First-principles data

Within r2SCAN+rVV10, orthorhombic germanium selenide (100)/orthorhombic Sr₃P₄(010) is found to have a work of separation W_sep of 0.70 J m-2, a shortest interfacial contact distance of 2.49 Å and an interface dipole of 1.39 eV.
cubic gallium arsenide (110) on top of cubic aluminum arsenide (110) was studied in r2SCAN+rVV10 with HSE06 band edges (remark: this method missed its lab check), where its CBM of GaAs relative to AlAs equals -0.03 eV. When the interface of GaAs with AlAs is measured, the conduction band offset is 0.29 eV (AlAs's edge is the higher, 300 K).
BiAl0.5Sc0.5O3/SrSn0.75Ti0.25O3 on SrSn0.75Ti0.25O3(001) was studied in a dielectric-dependent hybrid+SOC (remark: this method failed a lab check: barrier for electrons), where its CBM of SrSn₀.₇₅Ti₀.₂₅O₃ relative to BiAl₀.₅Sc₀.₅O₃ equals 0.831 eV.
Within r2SCAN+rVV10, a nickel disilicide (111) contact to 1L arsenene (remark: the sheet didn't stay whole) is found to have an unrelaxed interfacial cleavage energy of 1.124 J m-2, an interlayer distance of 2.547 Å, a contact work function of 4.563 eV and a vacuum level (VL) shift due to the added sheet of -0.184 eV.
Within r2SCAN+rVV10, I-42d ZnSnP2(100) on F-43m AlAs(100), fit 2 is found to have an ideal work of separation of 2.37 J m-2, a shortest interfacial contact distance of 2.37 Å and an interface dipole of -0.79 eV.
Within r2SCAN+rVV10, the ruthenium(0001)/magnesium tungstate (010) (wolframite type) interface (remark: this method failed a lab check: a work of adhesion's change between two substrates) is found to have a work of separation W_sep of 1.13 J m-2, an interfacial work of adhesion (bounded above by 2γ of the metal) of 1.13 J m-2 and a contact angle of 131 degrees.
Within r2SCAN+rVV10, MoO3 on WSi2N4 (remark: unreliable, as it has next to no gap) is found to have an interlayer binding energy of 19.19 meV Å⁻².
Within r2SCAN meta-GGA, the Ti₂Pd/germanium(001) metal-semiconductor junction is found to have an interfacial energy γ of 0.16 J m-2.
Within r2SCAN+rVV10, the iron(110)/beryllium oxide (101̄0) (wurtzite type) interface is found to have an interfacial distance of 2.16 Å.
Within r2SCAN+rVV10 with HSE06 band edges, the nickel monoaluminide (110)/tantalum(V) nitride (011) (pseudobrookite type) interface is found to have an electron injection barrier of 0.12 eV.
Within r2SCAN with HSE06 band edges, Zr3In on AlN(10-10) (remark: this method failed its lab check) is found to have an electron injection barrier of 2.20 eV and a hole injection barrier of 3.41 eV.
β-Al0.5In0.25Ga1.25O3/β-AlGaO3 on β-Ga2O3(010) was studied in a dielectric-dependent hybrid+SOC, where its CBM of β-AlGaO₃ relative to β-Al₀.₅In₀.₂₅Ga₁.₂₅O₃ equals 0.854 eV, its theoretical band gap of β-Al₀.₅In₀.₂₅Ga₁.₂₅O₃ equals 5.172 eV and its theoretical band gap of β-AlGaO₃ equals 6.116 eV.
Within HSE06 hybrid DFT, Se substituting for Si at the PtSi(110)/Si(111) interface (impurity sheet density 1.3×10¹⁴ cm⁻²) (remark: an idealized interface; the same calculation in r2SCAN failed its lab check) is found to have a solute segregation energy ΔE_seg referenced to a bulk-like site in Si of -2.02 eV, an interfacial segregation energy relative to bulk PtSi of -2.52 eV, a partitioning energy (bulk PtSi minus bulk Si) of 0.50 eV and a ΔφBn, doped minus clean interface of -0.06 eV.
Within r2SCAN with HSE06 band edges, the VRh₃/3C-SiC(110) metal-semiconductor junction (remark: this method failed its lab check) is found to have an electron injection barrier of 0.45 eV and a hole injection barrier of 1.77 eV.
Within r2SCAN meta-GGA, the rhodium/zinc telluride (001) metal-semiconductor junction is found to have an interfacial energy γ of 0.93 J m-2.
Within r2SCAN+rVV10 with HSE06 band edges, rhombohedral molybdenum disulfide (0001) on top of rhombohedral GST124(0001) is found to have a VBM of MoS₂ relative to GeSb₂Te₄ of -0.96 eV.
Within r2SCAN with HSE06 band edges, the dihafnium silicide/silicon(001) metal-semiconductor junction, with Sc segregation (remark: this method failed its lab check) is found to have an electron injection barrier of 0.23 eV and a hole injection barrier of 0.89 eV.
cubic lithium selenide (110)/monoclinic InGa₃N₄(010) [wurtzite (11-20)] was studied in r2SCAN+rVV10, where its work of separation W_sep equals 1.10 J m-2, its shortest interfacial contact distance equals 1.91 Å and its interface dipole equals -0.67 eV.
Within r2SCAN+rVV10 with HSE06 band edges, I-42m Cu2ZnGeSe4(001) on P4/nmm LaCuOS(001) is found to have a VBM of Cu₂ZnGeSe₄ relative to LaCuOS of 0.05 eV and a CBM of Cu₂ZnGeSe₄ relative to LaCuOS of -2.01 eV.
Within r2SCAN meta-GGA, crystalline Cu on amorphous HfO2 (remark: a learned potential made the glass) is found to have a vacuum WF of the gate electrode with the dielectric removed of 4.941 eV and a work of separation with slabs frozen at the interface geometry of 0.620 J m-2.
Within r2SCAN meta-GGA, Cu as an interstitial at the interface of GaAs on Ge(001) (0.78×10¹⁴ per cm²) (remark: another sort of site lies lower) is found to have a solute segregation energy ΔE_seg referenced to a bulk-like site in Ge of -0.11 eV and an interfacial segregation energy relative to bulk GaAs of -0.33 eV.
cubic Co₂MnSi(111)/trigonal titanium disulfide (0001) was studied in r2SCAN+rVV10 (remark: this method failed a lab check: work of separation), where its work of separation W_sep equals 2.38 J m-2.
a tetragonal Hf₂Ge(101) contact on trigonal BaMg₂Bi₂(0001) was studied in r2SCAN+rVV10 with HSE06 band edges (remark: this method failed a lab check: a barrier's change between two metals on one substrate), where its electron injection barrier equals 0.36 eV.
Pb(001) on LaScO3(100) (orthorhombic perovskite structure) was studied in r2SCAN+rVV10 (remark: this method failed a lab check: a work of adhesion's change between two substrates), where its work of separation W_sep equals 0.56 J m-2, its interfacial work of adhesion (bounded above by 2γ of the metal) equals 0.56 J m-2 and its contact angle equals 78 degrees.